crystal  symmetry  case  theory  remark  result
A-type lanthana  -  migration of the S_O–V_O pair, path: the lowest for long-range travel within one plane, charge +2  DFT-r2SCAN  not checked against measurements  migration barrier at a hydrostatic volumetric strain of -1.5% 1.713 eV; migration barrier at a hydrostatic volumetric strain of +1.5% 1.545 eV; E_m at -2% biaxial (001) in-plane strain 1.577 eV; minimum hopping barrier among orientations at ε = -1% under uniaxial stress σ ∥ [100] 1.585 eV; minimum hopping barrier among orientations at ε = +1% under uniaxial stress σ ∥ [100] 1.571 eV
hcp cobalt  No. 194  migration of the In_Co–V_Co pair, path: the lowest for long-range travel  RPBE  a rival form or path lies close; this method missed its lab check  migration barrier at a hydrostatic volumetric strain of -1.5% 1.140 eV; migration barrier at a hydrostatic volumetric strain of +1.5% 1.062 eV; E_m at -2% biaxial (001) in-plane strain 1.130 eV; E_m at +2% biaxial (001) in-plane strain 1.060 eV; minimum hopping barrier among orientations at ε = -1% under uniaxial stress σ ∥ [100] 1.062 eV; minimum hopping barrier among orientations at ε = +1% under uniaxial stress σ ∥ [100] 1.064 eV